Calculated properties

Ga3Al2P2As3 (Imm2), (100) surface, 8.0 Å film / HSE06@PBE (remark: doubtful: the k-points may have missed a band edge, or a crossing of bands) / electron affinity 3.8 eV
wurtzite tin carbide (112̄0), 7.1 Å film, hydrogen-capped / PBEsol / electron affinity 2.1 eV
SnGeSeTe (Pm), free-standing 2D crystal, 1 layer / HSE06@PBE (remark: doubtful) / electron affinity 3.2 eV
alpha-cristobalite SiO2 (P43212), (001) surface, 8.8 Å film / LDA / electron affinity 4.9 eV; vs lab value: SiO2 (phase not stated): electron affinity = 0.9 eV
HfTiO4 (P21), (001) surface, 5.0 Å film / PBEsol / electron affinity 2.0 eV
SnSiO₄ (1 0 0) (Pmn2₁), 5.9 Å film / HSE06@PBE / electron affinity 5.8 eV
ScInO₃ (112̄0) (R3c), 8.1 Å film / PBEsol / electron affinity 4.5 eV
Ge5SSe2Te2 (Cm), (010) surface, 6.0 Å film / LDA (remark: doubtful: the cell's symmetry or starting geometry may have kept it from a lower structure) / electron affinity 4.5 eV
BiSbSTe₂ (0 1 0) (C2/m), 8.4 Å film / PBE / electron affinity 4.0 eV
Be₃ZnS₂Te₂ (112̄0) (R3m), 3.8 Å film / PBE / electron affinity 2.8 eV
Ga₂PAs (1 0 0) (P4̄m2), 5.9 Å film / HSE06@PBE / electron affinity 4.7 eV
WMoSSe₃ (Pmn2₁), free-standing 2D crystal, 3 layers / PBE+D3(BJ) (remark: doubtful) / electron affinity 3.7 eV
Li2GaAlO4 (C2/m), (010) surface, 5.8 Å film / HSE06@PBE / electron affinity 2.8 eV
In₂PAs (112̄0) (P3m1), 8.4 Å film / HSE06@PBE / electron affinity 3.7 eV
Cd₃S₂Se (112̄0) (P3m1), 4.3 Å film / HSE06 / electron affinity 3.5 eV
NaScZn₄N₄ (1 0 0) (P2/m), 11.5 Å film / PBEsol / electron affinity 2.9 eV